SiHOH* → SiOH* + H* on Ru(0001)
functional: optB88-vdW//rev-vdW-DF2
remark: not checked against measurements; a bond is so stretched that an adsorbate may be little more than its pieces
reaction energy (each species adsorbed separately): -0.16 eV

the reaction MoCl* → Mo* + Cl* on Mo(321) precovered with 16.2 Si per nm², 1.11 nm² cell
functional: rev-vdW-DF2
remark: this method puts whole depositions too far uphill; the surface itself rearranges; the layer rearranges into a higher form than its reference, and a lower one may exist
reaction energy (each species adsorbed separately): 0.18 eV